Simulation summary

Formula & Space group & System & Method & Remark & Lattice thermal conductivity (LTC) at T = 200 K [W/(m K)] & Lattice thermal conductivity (LTC) at T = 400 K [W/(m K)] & Lattice thermal conductivity (LTC) at T = 600 K [W/(m K)] \\
\hline
3C-silicon carbide & #216 & $\mathrm{Cu_{Si}}$, charge state 0, 3 unpaired spins, defect concentration 1e20 cm⁻³ & HSE06 (partly with r²SCAN force constants) + T-matrix and Boltzmann transport & the same calculation in r2SCAN missed its lab check; leaves out scattering by the defect's spin or reorientation; may not be converged in the phonon mesh; from a small supercell, whose images affect the defect strongly & 351 & 188 & 134 \\
gallium phosphide & - & $\mathrm{Sb_{Ga}}$, 1×10²⁰ cm⁻³ of defects in the +2 charge state, neglecting phonon-carrier scattering & HSE06 (partly with r²SCAN force constants) + T-matrix and Boltzmann transport & the same calculation in r2SCAN missed its lab check on dopants that give free carriers; the defect's scattering is probably a little low & 91.6 & 49.3 & 33.9 \\
cubic diamond (carbon) & - & $\mathrm{Au_{C}}$, charge state 0, 3 unpaired spins, defect concentration 1e20 cm⁻³ & PBEsol (partly with r²SCAN force constants) + T-matrix and Boltzmann transport & the same calculation in r2SCAN missed its lab check; leaves out scattering by the defect's spin or reorientation; from a small supercell, whose images affect the defect strongly & 493 & 447 & 402 \\
aluminum nitride & - & V_N, charge state +3, free-carrier scattering neglected, defect concentration 1 × 10²⁰ cm⁻³, directionally averaged & HSE06 (partly with r²SCAN force constants) + T-matrix and Boltzmann transport & the same calculation in r2SCAN missed its lab check on dopants that give free carriers; the defect's scattering is probably a little low; a lower structure may have been missed; this charge state may not be the stable one & 206 & 109 & 77.9 \\
β-silicon nitride & - & $\mathrm{Ti_{Si}}$, uncharged defects at 1E20/cm3, mean over crystal directions & r²SCAN + T-matrix and Boltzmann transport & this method missed its lab check; this method makes the pure crystal's conductivity far too high & 158 & 82.1 & 56.8 \\
bixbyite In2O3 & Ia-3 & Cr on In's site, C2-symmetric In site, charge +1, 2 unpaired electrons, no free-carrier scattering, 1e20 defects/cm³ & PBEsol (partly with r²SCAN force constants) + T-matrix and Boltzmann transport & the same calculation in r2SCAN missed its lab check on dopants that give free carriers; the defect's scattering is probably a little low; leaves out scattering by the defect's spin or reorientation & 19.7 & 8.75 & 5.88 \\
α-Al2O3 & R-3c & Ru on Al's site, charge -1, no free-carrier scattering, 1e20 defects/cm³, averaged over directions & PBEsol (partly with r²SCAN force constants) + T-matrix and Boltzmann transport & the same calculation in r2SCAN missed its lab check on dopants that give free carriers; the defect's scattering is probably a little low & 44.5 & 20.4 & 13.9 \\
germanium & - & $\mathrm{Hf_{Ge}}$, charge state 0, off-center Hf resembling a vacancy-interstitial pair, defect density 1e20 cm⁻³ & HSE06 (partly with r²SCAN force constants) + T-matrix and Boltzmann transport & the same calculation in r2SCAN missed its lab check; rough, as its electronic state depends on the k-points & 22.0 & 15.0 & 11.9 \\
magnesium oxide & - & $\mathrm{As_{O}}$, charge-neutral paramagnetic centers with 1 unpaired electron, N$_{def}$ = 1×10^20 cm^-3 & r²SCAN + T-matrix and Boltzmann transport & this method missed its lab check; leaves out scattering by the defect's spin or reorientation & 44.5 & 26.1 & 18.2 \\
gallium arsenide & - & $\mathrm{Gd_{Ga}}$, neutral point defects, number density 1·10²⁰ cm⁻³ & r²SCAN + T-matrix and Boltzmann transport & this method missed its lab check & 26.0 & 15.5 & 11.1 \\
indium gallium zinc oxide & #160 & $\mathrm{W_{In}}$, ordered structure, charge state +3, phonon-carrier scattering neglected, defect concentration 1×10²⁰ cm⁻³, directionally averaged & r²SCAN + T-matrix and Boltzmann transport & this method missed its lab check on dopants that give free carriers; the defect's scattering is probably a little low; the change in the bonds probably reaches beyond the atoms calculated; the real, disordered material conducts heat much less well & 24.5 & 12.4 & 8.53 \\
zincblende Ge$_{0.5}$Si$_{0.5}$ & - & $\mathrm{Sb_{Ge}}$, ordered structure, +1 charge state, defect concentration 1×10²⁰ cm⁻³, electron-phonon scattering neglected & HSE06 (partly with r²SCAN force constants) + T-matrix and Boltzmann transport & the same calculation in r2SCAN missed its lab check on dopants that give free carriers; the real, disordered material conducts heat much less well & 113 & 62.9 & 45.1 \\